First-principles data

- CaMgGa2Al (F222): DFT-LDA volume 20 Å³/atom
- GaAl₄BAs₆ (Cm, no. 8): r2SCAN meta-GGA mean distance from the As site to its first shell of neighbours 2.387 Å
- Y4As3S (Cmmm): r²SCAN+rVV10 density of states within about 0.4 eV of the Fermi level 0.213 states/eV per atom
- PbMgCd₂TeSSe₂ (P1, no. 1): r2SCAN meta-GGA highest zone-centre vibration of the computed cell 323.3 cm⁻¹, energy of mixing from PbCd3TeSSe2 and PbMg3TeSSe2 in the Cm structure -0.081 meV/atom
- barium lutetium iron oxide (Ba₂LuFeO₆) (Fm-3m, no. 225): DFT (PBEsol) (remark: not the ground state) lowest optical phonon at the zone centre (negative if imaginary) 118.9 cm⁻¹
- α-SnS (Pnma, no. 62), +2.4% biaxial strain in the (010) plane, other dimensions held: PET-OMat-S (machine-learned potential) lowest optical phonon at the zone centre (negative if imaginary) 25.91 cm⁻¹
- intermetallic ScCoAl₂ (P4/mmm, no. 123): r2SCAN meta-GGA volume 15 Å³/atom
- barium zinc oxide (BaZnO₂) (P3₁21, no. 152): HSE06 hybrid DFT formation energy -2.1 eV/atom
- platinum aluminum silicide (PtAl₆Si₂) (P-62m, no. 189): r2SCAN meta-GGA formation energy -0.2 eV/atom
- Sn₂TeS₆ (P-31m, no. 162): rVV10 volume 24 Å³/atom
- lanthanum platinum aluminum germanide (LaPtAl₄Ge₂) (R-3m, no. 166), on the lattice of LaNiAl4Ge2: DFT (PBEsol) (remark: without LO-TO splitting) highest zone-center phonon 335 cm-1
- W2IrRu (P4/mmm): HSEsol elastic Debye temperature 425.0 K
- intermetallic Au₄AgIn (C2/m, no. 12): rev-vdW-DF2 formation energy -0.1 eV/atom
- ZnGe₄O₉ (C2, no. 5): DFT-LDA theoretical smallest direct gap 2.223 eV
- In₄PSb₃ (R3m, no. 160), -4.5% biaxial strain in the (0001) plane, other dimensions held: optB86b-vdW density of states within about 0.2 eV of the Fermi level 0.045 states/eV per atom
- CuAgCdGeTe₄ (I-4, no. 82): DFT (PBEsol) bulk modulus 50 GPa
- SnGeO₄ (I-4m2, no. 119), at 20 GPa: DFT (PBEsol) lowest optical phonon at the zone centre (negative if imaginary) 171.8 cm⁻¹
- CaMo2O5 (P21/m), +1.5% biaxial strain in the (100) plane: r2SCAN meta-GGA longest distance from Ca to its first shell of neighbours 2.439 Å, strain normal to the (100) plane -1.590 %
- BaSiN₂ (Cmce, no. 64): r2SCAN meta-GGA formation energy -1.4 eV/atom
- rubidium sodium indium bromide (RbNaIn₂Br₄) (P2/m, no. 10): r2SCAN meta-GGA (remark: doubtful) hole mass (harmonic mean over directions) 1.395 m_e
- barium hafnium oxide (Ba₄Hf₃O₁₀) (I4/mmm, no. 139), at 8 GPa: r²SCAN+D3(BJ) static dielectric constant 26
- palladium platinum germanide (Pd₃PtGe₄) (Pm, no. 6): r2SCAN meta-GGA formation energy -0.4 eV/atom
- In₂Al₂P₃Sb (R3m, no. 160): r2SCAN meta-GGA electron effective mass 0.12 m_e
- barium magnesium cadmium germanide (Ba₂MgCd₃Ge₄) (C222, no. 21), -0.5% biaxial strain in the (001) plane: r2SCAN meta-GGA (remark: without LO-TO splitting) highest zone-center phonon 243 cm-1